Calculated properties

HSE06 with spin-orbit coupling gives O2 Th1 in Fm-3m (using the r²SCAN-relaxed structure) a calculated least direct gap of 6.18 eV. As measured, it has a band gap of 5.5 eV (approximate).